At the r²SCAN+rVV10 level, an isolated slab with 8 metal-atom layers built from bulk antipolar Pbca Hf0.5Zr0.5O2 in the (201) orientation (indexed with a = 10.0 Å, b = 5.2 Å, c = 5.1 Å, alternating Hf/Zr layers, coverage of 6 H2O per 75 Å² surface cell on each side) (remark: not checked against measurements; some molecules are loosely bound and turn easily; sensitive to the arrangement of H) shows a percentage change from bulk in the separation of cation layers 7 and 8 (labelled from the surface whose vacuum level is higher) of -5.7 %.

At the r²SCAN+rVV10 level, a t-HfO2 (112) slab in vacuum (P42/nmc, 8 cation layers) (indexed with a = 3.6 Å, b = 3.6 Å, c = 5.2 Å, coverage of 3 HCl per 36 Å² on each surface) (remark: not checked against measurements; it may have no barrier to the lower form; sensitive to the arrangement of H; only metastable) shows a percentage change from bulk in the separation of cation layers 7 and 8 (labelled from the surface whose vacuum level is higher) of 1.7 %.